Calculated properties

Calculations on LaIn(PO4)2 [P-3] with r²SCAN yield a modulus of rigidity of 42.4 GPa, a tensile modulus of 100 GPa, a Poisson ratio of 0.18, a density ρ of 4.71 g cm⁻³, an inverse volume compressibility of 40.8 GPa and a universal anisotropic index of 1.9.
Calculations on AgGaAl14 [Amm2] with r²SCAN yield a modulus of rigidity of 32.2 GPa, a tensile modulus of 86.4 GPa, a Poisson ratio of 0.34, a density ρ of 3.58 g cm⁻³, an inverse volume compressibility of 90.2 GPa and a universal anisotropic index of 0.09.
Calculations on AgSiF6 [P-1] with r²SCAN yield a modulus of rigidity of 19.3 GPa, a tensile modulus of 48.7 GPa, a Poisson ratio of 0.26, a density ρ of 4.30 g cm⁻³, an inverse volume compressibility of 31.7 GPa and a universal anisotropic index of 5.8.
Calculations on Y6O [Pnma] with r²SCAN yield a modulus of rigidity of 29.0 GPa, a tensile modulus of 73.3 GPa, a Poisson ratio of 0.27, a density ρ of 4.67 g cm⁻³, an inverse volume compressibility of 52.3 GPa and a universal anisotropic index of 0.24.
With r2SCAN+U, we obtain for Mn$_3$P$_4$O$_{14}$ [P$\bar{1}$, no. 2] a modulus of rigidity of 23.9 GPa, a tensile modulus of 58.5 GPa, a Poisson ratio of 0.22, a density ρ of 3.10 g cm⁻³, an inverse volume compressibility of 13.7 GPa and a universal anisotropic index of 15.
Calculations on Au$_4$SrBa$_8$ [C2/m, no. 12] with r²SCAN yield a modulus of rigidity of 6.5 GPa, a tensile modulus of 16.8 GPa, a Poisson ratio of 0.30, a density ρ of 5.02 g cm⁻³, an inverse volume compressibility of 14.0 GPa and a universal anisotropic index of 0.33.
With r²SCAN, we obtain for AuTiHf$_2$N [P4/mmm, no. 123] a modulus of rigidity of 100 GPa, a tensile modulus of 254 GPa, a Poisson ratio of 0.27, a density ρ of 12.8 g cm⁻³, an inverse volume compressibility of 186 GPa and a universal anisotropic index of 0.25.
Calculations on GaSc$_6$Si$_2$ [Immm, no. 71] with r²SCAN yield a modulus of rigidity of 52.7 GPa, a tensile modulus of 130 GPa, a Poisson ratio of 0.23, a density ρ of 3.56 g cm⁻³, an inverse volume compressibility of 81.3 GPa and a universal anisotropic index of 0.18.
With r²SCAN, we obtain for NiTa$_4$As [I422, no. 97] a modulus of rigidity of 133 GPa, a tensile modulus of 334 GPa, a Poisson ratio of 0.26, a density ρ of 14.8 g cm⁻³, an inverse volume compressibility of 231 GPa and a universal anisotropic index of 0.04.
With r²SCAN, we obtain for Mo$_4$W$_5$ [I4/mmm, no. 139] a modulus of rigidity of 146 GPa, a tensile modulus of 377 GPa, a Poisson ratio of 0.29, a density ρ of 15.2 g cm⁻³, an inverse volume compressibility of 299 GPa and a universal anisotropic index of 0.09.
Calculations on GaAgFe [P4/nmm, no. 129] with r²SCAN yield a modulus of rigidity of 46.1 GPa, a tensile modulus of 122 GPa, a Poisson ratio of 0.33, a density ρ of 8.91 g cm⁻³, an inverse volume compressibility of 118 GPa and a universal anisotropic index of 0.91.
With r²SCAN, we obtain for HfTiFe2Ir2Ga2 [P-4m2] a modulus of rigidity of 121 GPa, a tensile modulus of 307 GPa, a Poisson ratio of 0.27, a density ρ of 12.9 g cm⁻³, an inverse volume compressibility of 224 GPa and a universal anisotropic index of 0.07.